1. gaseous Ru(CO)3(PH3), name: tricarbonyl(phosphine)ruthenium: CCSD(T)//ωB97X-D3(BJ) (remark: not checked against measurements) vertical ionization energy 7.89 eV, IE_ad 7.01 eV, VEA 0.83 eV, EA_ad 1.38 eV, vertical detachment energy of the anion 2.39 eV
2. gaseous CoH(cod), name: (1,5-cyclooctadiene)hydridocobalt: PBE0-D3(BJ)//ωB97X-D3(BJ) (remark: not checked against measurements; a ground state's spin is unsure) vertical ionization energy 6.55 eV, adiabatic IP (cation undergoes rearrangement) 6.19 eV, EA_ad 0.51 eV
3. gaseous Cr(CO)4(SMe2), name: tetracarbonyl(dimethyl sulfide)chromium: PBE0-D3(BJ)//ωB97X-D3(BJ) (remark: not checked against measurements; the double hybrid and the other functionals disagree) vertical ionization energy 7.27 eV
4. gaseous ScEt3, name: triethylscandium: ωB97M-V//ωB97X-D3(BJ) (remark: not checked against measurements) vertical ionization energy 7.94 eV, IE_ad 7.16 eV, electron affinity (adiabatic, anion rearranged) 0.27 eV, VDE (rearranged anion) 0.65 eV
5. gaseous CoCp(CO)(NCMe), name: (acetonitrile)(carbonyl)(cyclopentadienyl)cobalt: ωB97M-V//ωB97X-D3(BJ) (remark: not checked against measurements; the double hybrid and the other functionals disagree; a ground state's spin is unsure) vertical ionization energy 5.73 eV, IE_ad 5.50 eV
6. gaseous AuCl(PF3), name: chloro(trifluorophosphine)gold: CCSD(T)//ωB97X-D3(BJ) (remark: not checked against measurements) vertical ionization energy 10.40 eV, IE_ad 10.25 eV, VEA 0.25 eV, EA_ad 0.89 eV, vertical detachment energy of the anion 3.80 eV
7. gaseous ZrCpF2, name: (cyclopentadienyl)difluorozirconium: CCSD(T)//ωB97X-D3(BJ) (remark: not checked against measurements) vertical ionization energy 6.90 eV, IE_ad 6.82 eV, VEA 0.47 eV, EA_ad 0.56 eV, vertical detachment energy of the anion 0.61 eV
8. gaseous InCp3, name: tris(cyclopentadienyl)indium: ωB97M-V//ωB97X-D3(BJ) (remark: not checked against measurements) vertical ionization energy 8.01 eV, IE_ad 7.42 eV, electron affinity (adiabatic, anion rearranged) 1.31 eV, VDE (rearranged anion) 2.22 eV
9. gaseous Co(MeCp)(chd), name: (1,3-cyclohexadiene)(methylcyclopentadienyl)cobalt: PBE0-D3(BJ)//ωB97X-D3(BJ) (remark: not checked against measurements; the double hybrid and the other functionals disagree) vertical ionization energy 6.47 eV, IE_ad 6.10 eV, EA_ad 0.03 eV, vertical detachment energy of the anion 0.38 eV
10. gaseous ZrCl3(NCO), name: trichloro(isocyanato)zirconium: CCSD(T)//ωB97X-D3(BJ) (remark: not checked against measurements) vertical ionization energy 11.50 eV, IE_ad 11.01 eV, VEA 0.99 eV, EA_ad 1.62 eV, vertical detachment energy of the anion 2.30 eV
11. gaseous S(OEt)2, name: diethoxosulfur: B2GP-PLYP-D3(BJ)//ωB97X-D3(BJ) (remark: not checked against measurements) vertical ionization energy 8.40 eV, IE_ad 7.79 eV, EA_ad 0.15 eV, vertical detachment energy of the anion 2.40 eV